Calculated properties

[ωB97M-V//ωB97X-D3(BJ)] ligand redistribution WBr5(g) + SiH(CH3)3(g) → WHBr4(g) + SiBr(CH3)3(g) (remark: not checked against measurements; strong spin-orbit coupling is left out): enthalpy of reaction at 298 K = -42.4 kJ mol⁻¹, molar Gibbs energy change on reaction at 100 °C and a pressure of 1 bar = -45.7 kJ mol⁻¹, molar Gibbs energy change on reaction at 200 °C and a pressure of 1 bar = -46.5 kJ mol⁻¹, molar Gibbs energy change on reaction at 300 °C and a pressure of 1 bar = -47.2 kJ mol⁻¹, molar Gibbs energy change on reaction at 400 °C and a pressure of 1 bar = -47.9 kJ mol⁻¹
[harmonic transition-state theory on RPBE//rev-vdW-DF2] SiH3N(CH3)2(ads) → SiH2N(CH3)2(ads) + H(ads) on Mo3Si(110) (Si termination, Br precoverage 7.4 nm⁻²), simulation cell of 1.35 nm² in the surface plane (remark: getting through the layer probably has a higher barrier; may be too fast, as any rise to the separated fragments isn't counted): log10 of the probability of reaction per impinging gas molecule at 300 °C, provided the layer does not block it = -28.7
[DFT-PBEsol] zinc-blende indium(III) phosphide (space group F-43m), Cr_i, in the energetically most favorable arrangement on its migration route (remark: the same calculation in r2SCAN missed its lab check): elastic dipole P at charge +1, Fermi level at the valence band maximum, with Pij = P δij (positive for expansion of the host) = 4.0 eV
[DFT-r2SCAN] Mn diffusion along the Σ3 (112)[1-10] symmetric tilt grain boundary in bcc Mo (remark: this method missed its lab check): activation energy for diffusion along [1-10] (including any defect formation energy) = 4.06 eV, activation energy for diffusion along [11-1] (including any defect formation energy) = 3.94 eV, minimum activation energy over directions, referenced to bulk diffusion = -0.42 eV, minimum Qgb plus segregation energy, relative to lattice diffusion = -0.50 eV
[r2SCAN+rVV10] tetragonal (P42/nmc) Hf0.25Zr0.75O2:Sr with Sr at a cation-site fraction of 6.25% and compensating V_O at an O-site fraction of 3.12%, no applied stress, one SQS realization with cell contents Zr23Hf7Sr2O62 (remark: not checked against measurements; the tetragonal cell is distorted, and is tetragonal only on average; nearer to cubic than to tetragonal): orientationally averaged ε∞ = 4.90
[RPBE + harmonic transition-state theory on rescaled rev-vdW-DF2 geometries and vibrations] S diffusion into the Si-terminated TaSi2(10-12) surface, 1.0 S/nm², most stable surface site → most stable subsurface site within the top 2.15 Å (remark: not checked against measurements; a lower route may have been missed): log₁₀ k (T = 200 °C, k in s⁻¹) = -51.2, log₁₀ k (T = 300 °C, k in s⁻¹) = -40.1, log₁₀ k (T = 400 °C, k in s⁻¹) = -32.2
[DFT-PBEsol] W (bcc) sigma-5 (210)[001] symmetric tilt boundary containing Zn, area per solute atom of 0.90 nm² (remark: the same calculation in r2SCAN missed its lab check): E_seg at the most favorable segregation site, relative to a substitutional site in bulk W (negative if bound) = -1.13 eV
[DFT-r2SCAN] tin impurity at the CSL Σ5 (310)[001] symmetric tilt boundary in fcc iridium, substituted for the most compressed Ir atom, one solute atom per 0.94 nm² of grain boundary (remark: this method missed its lab check): energy of the segregated solute minus that of the solute on a substitutional site in bulk Ir = -0.18 eV
[B3LYP-D4/C-PCM] the third transition state in the aqueous cleavage of the Si-N bond of Si(NH2)3-NH2 (a cluster model of silicon nitride) by acid hydrolysis with H3O⁺, 2 further explicit waters, etchant at 1 mol/L, associative path; at this point: Si-N breaks: Si-N bond distance (bond to the leaving group) = 2.736 angstrom, magnitude of the imaginary frequency ν‡ = 103 cm⁻¹
[r2SCAN on r2SCAN+rVV10 geometries] pristine anatase TiO2(101), surface Ti atom (bonded to 3 O, and to N of the adsorbate; 0.9 Å above the adsorbate-free surface's top heavy atom) beside the adsorbed product of the step Hf(NMe2)3* → Hf(NMe2)2* + NMe2* (earlier: Hf(NMe2)4 dissociates at its bond to NMe2), surface coverage 0.86 nm⁻² (remark: the product may have lower forms; less sure, as electrons probably drifted into a level that the hole pulls down): QTAIM charge of Ti in the presence of the core hole, including the hole's charge = 1.91 e
[r2SCAN+rVV10] α-cristobalite SiO2(101) with 4.9 Q3 silanols (single Si-OH) per nm², reaction O-VO(OiPr)2* + H → O-VO(OiPr)* + iPrOH (ligand's removal by a hydrogen atom; following O-H* + VO(OiPr)3 → O-VO(OiPr)2* + iPrOH; the grafted V is bonded to one O of the surface), 1.63 nm² slab cell: zero-point energy correction to the activation energy from the adsorbed state = 0.03 eV, ZPE(TS) − ZPE(separated reactants) = 0.05 eV, zero-point energy correction to the adsorption energy before reaction = 0.02 eV, change in the reaction energy on including ZPE, for separated reactants going to separated products = 0.24 eV
[ωB97X-D3(BJ)] gas-phase ligand exchange between Al(N(CH3)2)3 and Si2H6 yielding AlH(N(CH3)2)2 and CH3N(CH3)SiH2SiH3: distance between the newly bonded Al and H atoms in the first product = 1.58 angstrom, Mayer bond order of the new Al-H bond in the first product = 0.98, Hirshfeld charge of Al in the first product = 0.53 e, newly formed Si–N bond distance in product 2 = 1.72 angstrom, BO_Mayer(Si–N) of the new bond in product 2 = 1.12, Hirshfeld charge q(Si) at the reaction site of product 2 = 0.26 e
[rev-vdW-DF2] reaction Al(CH3)2Cl* → Al(CH3)Cl* + CH3* on the Al termination of θ-CuAl2(001) precovered by hfac at 2.2 per nm², 1.83 nm² cell, hfac: hexafluoroacetylacetonate (remark: this method missed its lab check on clean surfaces' barriers; the layer rearranges into a lower form than its reference; the layer has a lower arrangement that the search missed; counts from the reactant's rearranged layer; the top may be too high, as its layer is in a higher form than the reactant's; the search may have missed a lower arrangement of the layer): Ea from the adsorbed reactant = 0.57 eV
[DFT-PBEsol] CuInP2S6-type CuInP2Se6 monolayer, at -4% biaxial strain, relaxed from a polar start, dipole pointing down (remark: not checked against measurements; it has no polar well): energy of the valence band top measured from the vacuum level above = -4.771 eV, conduction band edge with respect to the vacuum level above the slab = -4.017 eV
[ωB97M-V/SMD//B3LYP-D4 with no outer waters] Ta(C3H2O4)(C3H3O4)(OH)3⁻ (aq), distorted octahedral, singlet, ligand bound by 3 carboxyl O, protonated at carboxyl O; ligand, in any protonation state: malonate: highest occupied molecular orbital (HOMO) energy = -10.260 eV, E_LUMO (possibly a diffuse state) = 0.683 eV, continuum solvation energy = -259.0 kJ mol⁻¹, dipole moment about the center of mass = 7.07 D
[DFT-r2SCAN] monoclinic ZrO2 (space group P21/c), Mg on Zr's site next to N on O's site, charge 0, at a 3-fold site of O, C1 symmetry, local vibrational mode: the only one, mainly a stretch of O-N (remark: its lab check passed, but had no case like this): harm. freq. = 1044 cm⁻¹, ν̃_harm (¹⁴N → ¹⁵N at the defect's N) = 1024 cm⁻¹, harmonic LVM frequency with one ¹⁶O located 1.38 Å from the defect N replaced by ¹⁸O = 1018 cm⁻¹
[G0W0 from r2SCAN + r2SCAN+rVV10 relaxation energies] MgZnSe2 (space group P-4m2), Sn_Se, atomically ordered alloy (remark: an unsure finite-size correction; the host's gap may be too narrow; not converged with the cell's size; not checked against measurements): (3+/1+) defect level above the top of the valence band = 1.16 eV
[RPBE] Si adatom on the terminating Si layer of C11b-phase MoSi2(101), non-reconstructed surface, lowest-γ termination (remark: the same calculation in r2SCAN missed its lab check on pure metals' adatoms; this ideal face wouldn't be stable in equilibrium): diffusion barrier Em along [010] = 0.38 eV, Em (⊥ [010]) = 0.54 eV
[HISS] V_O with NH added, near the amorphous Al2O3/amorphous SiO2 interface, distance from interface 1 into the amorphous Al2O3: 1.2 Å (remark: one site in one model; a nearby site is lower; a lower state of another sort isn't counted; includes a wider rearrangement of the stack; a lower structure may be missing; the passivant doesn't stay bonded at the defect; not checked against measurements): passivation reaction energy, atom exchange with N2 and H2 molecules, negative for an exothermic reaction, with the Fermi level at mid-gap of amorphous Al2O3 = -1.55 eV, passivation reaction energy ΔE (reactant NH3, product H2, negative if exothermic), EF at amorphous Al2O3 midgap = -0.32 eV
[PW6B95-D3(BJ)//ωB97X-D3(BJ)] the reactant complex of the gas-phase reaction MoO2(acac)2 + C6H5OH → MoO(OC6H5)(acac)2(OH), singlet; second reactant: a molecular model of a phenolic hydroxyl; surface modeled: an oxidised carbon mask, or a resist; acac: acetylacetonate (remark: not checked against measurements): relative enthalpy ΔH at 298 K (isolated reactants taken as zero) = -51.3 kJ mol⁻¹
[r2SCAN molecular dynamics] tungsten disulphide, W knock-on, 2H polytype, 6-fold S-coordinated, 150-atom supercell at 0 K, r2SCAN+rVV10 lattice constants, recoil ~3° off a bond axis, pointing away from that neighbour, 42° from the nearest bond direction, 47° from the c axis, impact parameter 1.3 Å to the S atom 3.8 Å ahead, single trajectory at a 20.6 eV recoil: distance between the recoiling atom and its original site 93.05 fs into the recoil = 2.57 angstrom, distance between the recoiling atom and its original site 142.19 fs into the recoil = 3.16 angstrom, distance between the recoiling atom and its original site 209.08 fs into the recoil = 3.65 angstrom, distance between the recoiling atom and its original site 316.09 fs into the recoil = 3.05 angstrom, distance between the recoiling atom and its original site 470.03 fs into the recoil = 2.72 angstrom, distance between the recoiling atom and its original site 708.54 fs into the recoil = 3.12 angstrom
[PBEsol on r2SCAN+rVV10 geometries] a free-standing (111) film of 6 cation layers cut from monoclinic (P21/c) ZrO2, bare, doped with 1 Sr for Zr and 1 O vacancy per 49 Å² cell, dopants in the second cation layer (remark: not checked against measurements; includes a lasting rearrangement of the host): dopant formation energy with rock-salt SrO as source and monoclinic ZrO2 as sink = 0.145 eV per Sr, ΔE_vac(doped) − ΔE_vac(undoped) with ΔE_vac taken as dopant-side face minus far face = -0.46 eV
[rev-vdW-DF2] RuCl2(CO)3 adsorbed on Al-precovered Ru(0001) with 13.2 Al atoms per nm², simulation cell of 1.59 nm² in the surface plane (remark: this method missed its lab check on clean surfaces; an adsorbed state may be short-lived; it may split as it lands; the search may have missed a lower arrangement of the layer; the clean surface's cell may differ in width): change in adsorption energy relative to the clean surface (positive = weaker binding) = 1.06 eV
[rev-vdW-DF2] β-Si3N4(10-10) (NH2: 4.5 nm⁻², NH: 4.5 nm⁻²), band of the symmetric C-H stretch of CH3 bonded to N (the higher in wavenumber of 2 such; 3 modes per cell) at the reacting site after the step N-H* + Hf(NMe2)4 → N-Hf(NMe2)3* + HNMe2, lateral cell size 1.3 nm² (remark: the product may have lower forms): d_avg of the bonds involved in the stretching mode = 1.112 angstrom
[RPBE on rescaled r2SCAN geometries] scandium trialuminide (space group Pm-3m), free-standing (110) nanofilm (thickness 1.3 nm), 9-atomic-layer slab, Al termination on both surfaces, ordered F overlayer adsorbed on the upper one at a coverage of 4.2 atoms/nm² (remark: this method missed its lab check on elements' work functions): work function Φ averaged over both faces = 3.96 eV
[DFT-PBEsol] single W adatom on the Cu_0.75Ni_0.25 top layer of Cu(111) (remark: not checked against measurements; the added element's arrangement is assumed): activation energy for adatom hopping along the easiest direction = 0.838 eV, adatom–surface atom exchange barrier, Eex = 0.982 eV
[HSE06 on r2SCAN geometries] amorphous In-Zn-O with In:Zn = 1:2, O atom (bonded to 1 In and 3 Zn; 3.53 Å from the defect) (the higher in coupling of 2 such) at an O vacancy holding one H (charge +1; as H on metal; the missing O was bonded to 4 Zn; nearest metals Zn at 1.9 Å, Zn at 1.9 Å, Zn at 2.4 Å, Zn at 3.1 Å and Zn at 3.2 Å) (remark: such values missed their lab check; a learned potential made the glass): ¹⁷O QCC (C_Q) = 2.86 MHz
[DD-r2SCAN] tetragonal strontium titanium oxide, Ag_Ti, spin-polarized, total moment 0 μB at charge state +1 and 1 μB at charge state 0 (remark: the same atoms are lower as another defect; one charge is never the lowest (negative U); the carrier changes its orbital on the way; depends on the cell's size; may include a distortion of the host itself; from an extrapolated curve; such barriers missed their lab check, and real ones can be far lower): classical electron capture barrier at charge +1 from the configuration coordinate diagram = 0.50 eV
[r2SCAN+rVV10] a-InGaZnO4 (6.9 OH/nm²), band of the Zn-O stretch of O bonded to Ga, In and Zn (mixed with the In-O stretch of O bonded to Ga, In and Zn; skeletal bend at Ga bonded to five O; one mode per cell) at the reacting site after the step O-H* + ZnEt2 → O-ZnEt* + C2H6, lateral cell size 1.2 nm² (remark: one small patch, and a learned potential made the glass; noisy force constants; the product may have lower forms): Cartesian IFC between the bonded atoms in the bond direction = 11.4 eV/Å², proportion of the band due to the named motion = 41 %
[rev-vdW-DF2] hydroxylated monoclinic-phase HfO2 (-111) bearing 2.3/nm² terminal OH and 2.3/nm² bridging OH, ordered monolayer of the aminosilane C8H21NSi (O-H* + R-SiMe2(NMe2) → O-SiMe2R* + HNMe2, R = butyl), 2.29 × 10¹⁴ molecules/cm², 1 per cell (remark: this kind of calculation missed its lab check): monolayer thickness (top atom of the uncoated surface to top atom of the molecules, excluding H) = 4.4 angstrom
[TASK] H-decorated As vacancy near the interface of In0.5Ga0.5As grown pseudomorphically on InP(001), 0.8 Å from interface 1 on the In0.5Ga0.5As side (remark: one site in one model; one charge is only metastable; its depth differs with its charge; the same calculation in HSE06 missed its lab check): Fermi level position above the In0.5Ga0.5As VBM where the stable charge state changes between +2 and 0 = -0.01 eV
[r2SCAN+rVV10] missing O atom near the interface of amorphous HfO2 with amorphous SiO2, atomistic model 2, 0.3 Å into the amorphous HfO2 from interface 1, total charge 0, reaction: the O vacancy + H2 → 2 H on its cations (remark: one path at one site in one model; the H2 is bound to the site; may include a change elsewhere in the stack; the start was held apart, and is no minimum; not checked against measurements): ΔE_rxn = -1.30 eV